DFT results

[r2SCAN+rVV10] PtPd2Ni4 (R3m), (11-20) surface, 6.6 Å film: work function Φ = 4.61 eV
[HSE06+D3] SnHf₄Se₉Te (No. 8), atomically thin sheet, 1 ML: calculated energy band gap = 0.66 eV
[r2SCAN+D3(BJ)] RhMo₂V₃ (No. 123), neutral Vac_V (next to 4 Mo, 4 Rh and 6 V), vs. pure elements, 24 atoms/cell: ΔEf = 2.57 eV
[hybrid DFT (HSE06)] ZnHg₃CdTe₅ (No. 8): calculated widest DOS gap near the Fermi level EF = 0.404 eV, calculated occupied-unoccupied gap = 0.404 eV
[DFT (r2SCAN)] Ti₂HfSiO₈ (No. 3), neutral V_O (next to 1 Si and 2 Ti), 24 atoms per supercell: calculated widest DOS gap near the Fermi level EF = 2.356 eV, calculated occupied-unoccupied gap = 0.018 eV
[DFT (r2SCAN)] AlMg₂NaS₄(1 0 0) surface (No. 121), 6.0 Å slab: calculated energy band gap = 2.55 eV
[DFT (r2SCAN)] Ir₅W₄Ta (No. 123): length of lattice vector a = 2.776 Å, length of lattice vector c = 19.54 Å
[AM05] AuMoZr₂ (No. 123), neutral V_Mo, vs. pure elements, 32 atoms/cell (remark: doubtful: it includes the strain energy of another functional's geometry): ΔEf = 1.84 eV